Simulation summary

[PBEsol ΔSCF on r2SCAN+rVV10 geometries] α-cristobalite SiO2(101) with 4.9 single silanols per nm², Cl atom (in Cl2Si; bonded to Si; accepting an H bond from O; one of 2 alike) of the adsorbed product of the step O-H* + O-SiCl3* → (O)2SiCl2* + HCl (earlier: SiCl4 binds at O-H and loses Cl as HCl), coverage 0.61 per nm² (remark: its lab check passed, but had no case like this; the product may have lower forms): Cl 2p3/2 core-level binding energy (CLBE, from the surface's pre-adsorption vacuum level, aligned to one measured peak) = 206.42 eV
[r2SCAN ΔSCF on r2SCAN+rVV10 geometries] β-Si₃N₄ (0001) facet functionalized with NH₂ at 6.0/nm² and NH at 6.0/nm², Cl atom (in Cl4Si2; bonded to Si; one of 4 alike) of the adsorbed product of the step N-Si(SiCl3)Cl2* + H → N-Si(SiCl3)Cl* + HCl (earlier: Si2Cl6 binds at N-H and loses Cl as HCl; SiCl3 = trichlorosilyl), surface coverage 0.67 nm⁻² (remark: its lab check passed, but had no case like this; the product may have lower forms): Cl 2p3/2 core-level binding energy (CLBE, from the surface's pre-adsorption vacuum level, aligned to one measured peak) = 204.53 eV
[r2SCAN ΔSCF on r2SCAN+rVV10 geometries] bare Co(0001), Cl atom (in Cl4W; bonded to W) of the adsorbed product of the step WCl5 → WCl4* + Cl*, coverage 1.19 per nm² (remark: its lab check passed, but had no case like this; the program warned about the relaxation's electronic state; the product may have lower forms): Cl 2p3/2 core-level binding energy (CLBE, Fermi-level reference, aligned to one measured peak) = 198.13 eV
[r2SCAN ΔSCF on r2SCAN+rVV10 geometries] uncovered (111) face of platinum, Cl atom (bonded to 3 Pt of the surface) of the adsorbed product of the step WCl5 → WCl4* + Cl*, surface coverage 0.94 nm⁻² (remark: its lab check passed, but had no case like this; the program warned about the relaxation's electronic state; the product may have lower forms): Cl 2p3/2 core-level binding energy (CLBE, Fermi-level reference, aligned to one measured peak) = 198.40 eV
[HSE06 ΔSCF on r2SCAN+rVV10 geometries] clean β-Ga₂O₃(010) surface, Cl atom (bonded to Ga of the surface) of reacted AlCl3 (split into AlCl2 (on Ga and O) and Cl (on Ga)), surface coverage 0.73 nm⁻² (remark: its lab check passed, but had no case like this; the surface is metastable, as it has a lower form; other products may be lower): Cl 2p3/2 core-level binding energy (CLBE, from the surface's pre-adsorption vacuum level, aligned to one measured peak) = 204.25 eV
[r2SCAN ΔSCF on r2SCAN+rVV10 geometries] bare Ir(111), Cl atom (bonded to W, and to Ir of the surface; Cl-W 2.78 Å, Cl-surface Ir 2.38 Å) of intact adsorbed WOCl4, coverage 0.98 per nm² (remark: its lab check passed, but had no case like this; partly dissociated, with a bond stretched by over 18%; at best metastable, as a reacted form is lower): Cl 2p3/2 core-level binding energy (CLBE, Fermi-level reference, aligned to one measured peak) = 197.68 eV
[r2SCAN ΔSCF on r2SCAN+rVV10 geometries] bare wurtzite ZnO(101̄0) surface, Cl atom (bonded to 2 Zn of the surface) of reacted MoO2Cl2 (split into ClMoO2 (on O and Zn) and Cl (on Zn)), surface coverage 0.75 nm⁻² (remark: its lab check passed, but had no case like this; other products may be lower): Cl 2p3/2 core-level binding energy (CLBE, from the surface's pre-adsorption vacuum level, aligned to one measured peak) = 203.62 eV
[RPBE ΔSCF on r2SCAN+rVV10 geometries] uncovered (110) face of tantalum, Cl atom (bonded to 3 Ta of the surface) of reacted AlMe2Cl (split into C2H5Al (on Ta), H (on Ta) and Cl (on Ta)), surface coverage 0.81 nm⁻² (remark: its lab check passed, but had no case like this; other products may be lower): Cl 2p3/2 core-level binding energy (CLBE, Fermi-level reference, aligned to one measured peak) = 199.76 eV